Simulation summary

Crystal, Space group, Method, Result
CsRbK2OCl2, I4mm, r²SCAN+rVV10 shifted to the HSE06 gap, refractive index at 589 nm (E ⊥ c) 1.61; refractive index at 589 nm for light polarized along c 1.72
intermetallic TiPtAl, P63/mmc, r2SCAN, "ħω_p 3.43 eV; RMS Fermi velocity 3.89 ×10⁵ m/s; bulk resistivity × electron mean free path 17.4 ×10⁻¹⁶ Ω m²; lowest free-carrier plasma energy 3.04 eV; ωp,max 3.62 eV; ρλ product along the best axis 16.2 ×10⁻¹⁶ Ω m²"